{"formula": "Sc6Cu5Au intermetallic", "sg": "Cmmm", "xc": "r²SCAN", "absorption of a small sphere in water (400 to 700 nm) [μm²/μm³]": 27, "absorption of a small sphere in water (700 to 1350 nm) [μm²/μm³]": 8.8}
{"formula": "hafnium zinc carbide Hf4ZnC3", "sg": "P6_3/mmc", "xc": "r²SCAN", "absorption of a small sphere in water (400 to 700 nm) [μm²/μm³]": 17, "absorption of a small sphere in water (700 to 1350 nm) [μm²/μm³]": 6.3}
{"formula": "Zr3Rh2", "sg": "P4/mmm", "xc": "r²SCAN", "absorption of a small sphere in water (400 to 700 nm) [μm²/μm³]": 18, "absorption of a small sphere in water (700 to 1350 nm) [μm²/μm³]": 4.4}
{"formula": "zirconium tantalum telluride Zr3TaTe8", "sg": "R-3m", "xc": "r²SCAN+rVV10", "absorption of a small sphere in water (400 to 700 nm) [μm²/μm³]": 17, "absorption of a small sphere in water (700 to 1350 nm) [μm²/μm³]": 7.5}